With PET-MAD-S 1.6 (machine-learned potential), we obtain for AuIn₂ (Fm3̄m) (+1.8% shear strain between [001] and [110]) a ΔE vs. the undeformed cell of 0.386 meV per atom and a shearing stress of 0.299 GPa.
Calculations on C₄H₁₀N₄Te₂ (P1̄) (at 4 GPa) with r²SCAN+D3(BJ) yield a mean atomic volume of 9.7 Å³/atom.